Computed values

crystal & space group & case & functional & remark & result \\
\hline
ordered Hf0.5Zr0.5O2 & Pc & defect pair of a substitutional Sr impurity at the Hf site and a substitutional Ti impurity at the Hf site (Sr_Hf–Ti_Hf), polar orthorhombic phase, Hf and Zr in alternate (001) planes, charge -1, spin 1/2, about C1 symmetry, nucleus: Zr with 7 O at 2.02 to 2.30 Å, 3.97 Å from the atom with the most spin & r2SCAN on HSE06 geometries & this charge is never the stable one & quadrupole coupling eQVzz/h of ⁹¹Zr 22.1 MHz; net spin on the atom (in its Voronoi cell) 0.009 electrons \\
monoclinic zirconium(IV) oxide & P21/c & substitutional Pd impurity at the Zr site (Pd_Zr), charge +1, spin 1/2, about C1 symmetry, nucleus: Zr with 7 O at 2.03 to 2.39 Å, 2.39 Å from the atom with the most spin & PBEsol on HSE06 geometries & not checked against measurements; a lower, rearranged state exists & quadrupole coupling eQVzz/h of ⁹¹Zr -38.3 MHz \\
α-aluminum(III) oxide & R-3c & defect pair of a substitutional La impurity at the Al site and a substitutional Zr impurity at the Al site (La_Al–Zr_Al), charge +2, spin 1/2, about C1 symmetry, nucleus: Zr with 6 O at 2.00 to 2.10 Å, part of the defect, 5.41 Å from the atom with the most spin & PBEsol on HSE06 geometries & - & quadrupole coupling eQVzz/h of ⁹¹Zr -28.6 MHz; net spin on the atom (in its Voronoi cell) 0.000 electrons \\